Simulation summary

IGZO in P2/m, W incorporated on the Ga sublattice (W<sub>Ga</sub>), Ga and Zn ordered in rows, charge +1, spin 1, about Cs symmetry, nucleus: Zn with 4 O at 1.95 to 2.03 Å, 3.24 Å from the atom with the most spin, mean of 2 alike by DD-PBE0 on HSE06 geometries (remark: the sign means little, as η is near 1) → zinc-67 nuclear quadrupole coupling constant (NQCC) 8.70 MHz
SrTiO<sub>3</sub>–CaTiO<sub>3</sub> perovskite superlattice with (110) orientation, 3 and 1 cation planes in turn, stress-free, space group Pnc2, pseudocubic axes a ≤ b by LDA (remark: not checked against measurements) → lattice constant a 3.828 Å, lattice constant b 3.828 Å, lattice parameter c 3.858 Å, volume per formula unit 56.52 Å3, average bond angle at the anions bridging octahedra 163.8 degrees
ZrN in Fm-3m, Cd migration by the vacancy mechanism, on N's site, paired with a vacancy of N by PBEsol on r2SCAN geometries (remark: the same calculation in r2SCAN missed its lab check) → activation energy of diffusion at a fixed vacancy concentration 3.36 eV
interstitial H in amorphous Ga2O3, 180-atom sample no. 3 by r2SCAN + transition-state theory (remark: a learned potential made the glass; the activation energy is too high, to judge by measurements) → defect diffusivity at 100 °C in charge state +1, as log10(D in cm²/s) -14.2, defect diffusivity at 200 °C in charge state +1, as log10(D in cm²/s) -11.6, defect diffusivity at 300 °C in charge state +1, as log10(D in cm²/s) -10.0, defect diffusivity at 400 °C in charge state +1, as log10(D in cm²/s) -8.8